## vanadium technetium silicide (VTcSi4) (space group No. 11), (10-2) facet
DFT (r2SCAN) results
surface energy: 2.1 J/m2

## zinc metaborate (ZnB2O4) (space group No. 82), (121) facet
DFT (r2SCAN) results
surface energy: 1.2 J/m2

## ScAl3N4 (space group Cm), (10-1) surface
r2SCAN+rVV10 results
surface energy: 2.1 J/m2

## CsRu2Si2 (space group I4/mmm)
DFT (r2SCAN) results
energy of formation: -0.3 eV/atom